First-principles data

gas-phase reaction AlMeCl2(NHMe2) → AlMeCl2 + HNMe2; ωB97M-V//PBE0-D3(BJ) (remark: this method missed its lab check); Gibbs energy of reaction at 700 K and 1 bar: 31 kJ/mol
amorphous InGaZnO_x (In/Ga/Zn molar ratio 1/2/1), Zn atom (bonded to 4 O; 3.28 Å from the defect) at interstitial H (charge -1; as H on metal; nearest metals Ga at 1.6 Å, Ga at 2.7 Å, Zn at 2.7 Å, Zn at 3.0 Å and Zn at 3.3 Å); r²SCAN (remark: not checked against measurements; a learned potential made the glass; usually not the lowest form at this charge; without the cell's charged background, about 0.2 eV higher per unit of positive charge; with the core hole its sign may differ); initial-state Zn 1s binding-energy shift (relative to its element's mean in the defect-free film): 0.14 eV; initial-state Zn 1s binding-energy shift (relative to the same atom without the defect): -0.17 eV
wurtzite GaN (P63mc), S on N's site next to a vacancy of N, net spin 1 μB at charge +1 and 0 μB at charge 0; HISS (remark: such values missed their lab check); relaxation energy (charge +1, from the geometry of charge 0): 0.80 eV; Huang Rhys factor (charge +1, from the geometry of charge 0): 27; effective phonon energy (charge +1, along the +1/0 configuration coordinate): 26 meV; relaxation energy (charge 0, from the geometry of charge +1): 0.81 eV; Huang Rhys factor (charge 0, from the geometry of charge +1): 25; effective phonon energy (charge 0, along the +1/0 configuration coordinate): 29 meV
an antiparallel bilayer of CdI2-type ZnBr2 on PtSe2 in AbC BaC stacking, sites lettered from the bottom, anions in capitals, strained to a common lattice; HSE06-D3(BJ) on r2SCAN+rVV10 geometries (remark: not checked against measurements; sensitive to the layer spacing, which this method didn't relax); energy relative to AbC AcB stacking: -1.91 meV per unit cell
H interstitial defect near the SiO2–GaN(1-100) interface, 5.3 Å deep on the GaN side of interface 1, q = +1 bonds to 1 N, q = -1 bonds to 3 Ga; TASK (remark: one site in one model; shallow levels aren't counted; its depth differs with its charge); stable charge with the Fermi level at the VBM of GaN: 1 e; stable charge with the Fermi level at the CBM of GaN: -1 e
SiH2I2 adsorbed on Si-terminated Mo3Si(110) precovered with 14.8 F per nm², 1.35 nm² cell; r2SCAN+rVV10//rev-vdW-DF2 (remark: the same calculation in rev-vdW-DF2 missed its lab check on clean surfaces; the surface itself rearranges; the layer rearranges into a lower form than its reference; an adsorbed state may be short-lived; it may split as it lands; may include a further rebuilding of the surface; it binds differently on the clean surface); change in adsorption energy from the clean surface (positive if weaker): 1.54 eV
aqueous cleavage of the Si-As bond of SiH2(OH)-AsH2 (a cluster model of arsenic-doped silicon) by water (helped by H3PO4), direct reaction in 1 M etchant without forming an adduct, 3 extra explicit solvent waters; r2SCAN-D4/SMD//B3LYP-D4 (remark: this method missed its lab check); Gibbs energy of the reactant complex relative to the separated reactants (25 °C): 15.3 kJ/mol; Gibbs energy of the first transition state relative to the separated reactants (H transfer, 25 °C): 64.1 kJ/mol; Gibbs energy of the intermediate relative to the separated reactants (with the bond whole, 25 °C): 64.4 kJ/mol; Gibbs energy of the second transition state relative to the separated reactants (Si-O forms, Si-As breaks and H transfer, 25 °C): 66.8 kJ/mol; Gibbs energy of the product complex relative to the separated reactants (25 °C): -45.7 kJ/mol
bare (111)-oriented nickel surface, ordered monolayer of the phosphonic acid C2H7O3P (R-PO(OH)2 → RPO3H* + ½ H2, R = ethyl), Γ = 3.85 molecules nm⁻², 1/cell; r2SCAN+rVV10 on rev-vdW-DF2 geometries (remark: not checked against measurements; uncertain by about 0.2 μB); change in the ferromagnetic slab's spin moment on coating: 0.2 μB per molecule
Cl on O's site in amorphous Ga-Zn oxide (Ga:Zn = 5:1); r²SCAN (remark: a learned potential made the glass; not checked against measurements); standard deviation over sites of the Fermi level, counted upwards from the conduction band minimum, at which the ion takes two electrons and parts into a neutral O vacancy and a distant ion (charge +1): 0.34 eV
bare CoSi2(111), ending in a Si-Co-Si trilayer, ordered monolayer of the amine C6H7N (R-NH2 → RNH2*, R = phenyl), 4.1 molecules per nm², 2 per cell; r2SCAN+rVV10 on rev-vdW-DF2 geometries (remark: this kind of calculation missed its lab check; such changes were mostly too negative; not every molecule is bonded to the surface); change in work function on coating: -2.06 eV
C on Si's site with added F near the interface of nitrided SiO2 on the polar faces of 4H-SiC, interface 1, nitrided SiO2 against the Si face ((0001)) of 4H-SiC, 3.2 Å into the 4H-SiC; HSE06 (remark: one site in one model; this method missed its lab check); isotropic C-13 hyperfine coupling of the atom with the most spin (charge state 0): 132.8 MHz
one adsorbed nickel atom at a step with a triangular microfacet (B type) on the (111) surface of copper; transition-state theory on r2SCAN+rVV10 (remark: this method missed its lab check on barriers; only a scale, as the barrier is under 3 kT); rate per path of hopping on the terrace (25 °C): 2.7e+11 s⁻¹; rate per path of hopping on the terrace (100 °C): 4.2e+11 s⁻¹; rate per path of hopping on the terrace (250 °C): 6.7e+11 s⁻¹; rate per path of hopping on the terrace (400 °C): 8.6e+11 s⁻¹